First-principles data

The (11-20) surface of YAgAl4Ge2 [R-3m] (10.5 Å film) was studied in DFT (LDA) (remark: doubtful: it includes the strain energy of another functional's geometry), where its surface energy equals 1.2 J/m2.
In2Sb2SeS [Pm] was studied in r²SCAN+rVV10 (remark: doubtful: it includes the strain energy of another functional's geometry), where its energy of mixing from InSbSe and InSbS in the Pm structure equals -2.266 meV/atom.
Within hybrid DFT (HSE06), a (11-20) film of LaScSe2 (about 12 Å thick (on the ordered crystal's own axes), with Lu for the outermost La) is found to have a density of states within about 0.2 eV of the Fermi level of 0.404 states/eV per atom.
Within HSE12, a neutral germanium-on-tantalum antisite defect (Ge(Ta)) in YTaGe [I4/mmm] (30-atom cell) is found to have a density of states within about 0.4 eV of the Fermi level of 0.544 states/eV per atom.
Within DFT-PBEsol, chromium substituting for cadmium (Cr(Cd)) in CdIn2O4 [I4_1/amd] (1 in 4) (remark: doubtful: the moment doesn't fit the electron count, so bands are partly filled on this k-mesh) is found to have a net spin moment of the cell of 3.482 μB and a largest spin moment on one atom of 2.738 μB.
A neutral nickel-on-iron antisite defect (Ni(Fe)) in Fe4Pt4Ni5 [P-1] (26-atom cell, from the pure elements) was studied in DFT (r2SCAN), where its formation energy equals 0.4 eV.
Within DFT-PBEsol, phosphorus substituting for oxygen (P(O)) (4-fold site) in SrPuO4 [R-3m] (1 in 16) is found to have a substitution energy of 7.4 eV.
Within r²SCAN+SOC, a neutral nitrogen monovacancy (V(N)) (next to 1 Ta and 5 W) in Ta2W3MoN6 [Cm] (36-atom cell) is found to have a density of states within about 0.4 eV of the Fermi level of 0.361 states/eV per atom.
Within MACE-MPA-0 (machine-learned potential), LiLaTe2 [R-3m] is found to have a volume of 32 Å³/atom.
A neutral palladium monovacancy (V(Pd)) in Mg2PdZn5 [I4/mmm] (32-atom cell) was studied in HISS, where its density of states within about 0.4 eV of the Fermi level equals 0.258 states/eV per atom.
Within DFT-PBEsol, chlorine substituting for fluorine (Cl(F)) in NaLi2MoF6 [R-3] (1 in 24) is found to have a net spin moment of the cell of 12 μB and a largest spin moment on one atom of 1.906 μB.
Within DFT (LDA), a neutral boron interstitial defect (B(i)) in Ru2Co3Ni [Pm] (36-atom cell, from the pure elements) (remark: doubtful: it includes the strain energy of another functional's geometry) is found to have a formation energy of -0.1 eV.
Within DFT (LDA), bismuth substituting for silicon (Bi(Si)) (site 2 of 4) in SnSi4 [C2/c] (1 in 24) (remark: doubtful: it includes the strain energy of another functional's geometry) is found to have a substitution energy of 1.0 eV.
Within hybrid DFT (HSE06), palladium substituting for gold (Pd(Au)) in PtAuGa2 [P-3m1] (1 in 9) is found to have a density of states within about 0.4 eV of the Fermi level of 0.297 states/eV per atom.
Within DFT-PBEsol, Co2Al3 (001) [I4/mmm] (14.1 Å film) is found to have a work function of 3.5 eV.
FeCo3 [R-3m] was studied in BEEF-vdW, where its density of states within about 0.4 eV of the Fermi level equals 1.101 states/eV per atom, its spin polarisation near the Fermi level equals -55.70 % and its largest spin moment on one atom equals 2.385 μB.
A sheet of 2H-VSe2 [P63/mmc] (2 layers) was studied in rVV10, where its cleavage energy equals 0.4 J/m2.
Within DFT (LDA), manganese substituting for niobium (Mn(Nb)) in L12 NbRu3 (1 in 8) (remark: doubtful: it includes the strain energy of another functional's geometry) is found to have a substitution energy of 1.3 eV.
YPd2Cu [Fmmm] was studied in SevenNet-l3i5 (machine-learned potential), where its volume equals 18 Å³/atom.
NiAs-type CoSb was studied in DFT-PBEsol, where its density of states within about 0.4 eV of the Fermi level equals 0.727 states/eV per atom.
Within DFT-PBEsol, BaSrFe4Se8 [P4/m] (remark: not the ground state) is found to have a volume of 22 Å³/atom.
Ni3Pt3Al2 [Fmmm] was studied in DFT-PBEsol (remark: doubtful: the cell and its end members may not have kept one structure), where its energy of mixing from Ni3Al and Pt3Al in the Pm-3m structure equals -38.71 meV/atom.
The (100) surface of LaPt3Sb [I4mm] (10.4 Å film) was studied in hybrid DFT (HSE06), where its work function equals 3.8 eV.
Within hybrid DFT (HSE06), antimony substituting for lead (Sb(Pb)) (site 1 of 2) in MgPb4S5 [C2/m] (1 in 12) is found to have a substitution energy of 1.7 eV.